Simulation summary

Compound; Space group; Method; Bulk modulus [GPa]; experiment
P2O5; Fdd2; r2SCAN; 43; P2O5 (amorphous): bulk modulus 24.8 GPa (293 K)
MgGa2SiAs4; Pmn21; r²SCAN+rVV10; 70; -
LaZn2NbN4; I-42m; r2SCAN; 126; -
TlIn3F6; P4/mmm; r²SCAN+rVV10; 56; -
Sb2TeSe2; Pnma; r²SCAN+D4; 19; -
CuMoO4; P21/c; r²SCAN+U; 28; CuMoO4 (α, P-1): bulk modulus 67 GPa (powder, second-order Birch-Murnaghan fit, B0' fixed at 4, high-pressure XRD)
HgIn2Te4; P-42m; r²SCAN+rVV10; 31; HgIn2Te4 (defect stannite, I-42m): bulk modulus 29.9 GPa (single crystal, 77 K, ultrasonic)
Ge2Si5As; P-3m1; r²SCAN+D4; 55; -
RhBi2; Fm-3m; r²SCAN+D3; 101; -
Sc2MgTiB4N2; P2/m; r2SCAN; 198; -
Li6TaSe4Br3; R3; r2SCAN; 24; -
TaIrSn; F-43m; r²SCAN+rVV10; 203; -
Zr6NbN7; R-3; PBEsol; 277; -
Ag2Sc3AsTe4; R-3m; r²SCAN+rVV10; 65; -
LiZn3AlO8H8Br4Cl2; P1; r²SCAN+rVV10; 26; -
TiWB4; Immm; r2SCAN; 306; -
YFe3IrAs12; R-3; r2SCAN; 133; -
Al2TiSn3Ta2O16; P2; r2SCAN; 216; -
MnZrF6; R-3; r²SCAN+U+rVV10; 18; -
HfS3; P21/m; r²SCAN+rVV10; 45; -
BiBO3; R-3c; r²SCAN+rVV10; 136; -
CuScInS4; Imma; r²SCAN+rVV10; 82; -
DyCuCd; P-62m; r2SCAN; 81; -
LiMg6Ga3; P63mc; r2SCAN; 45; -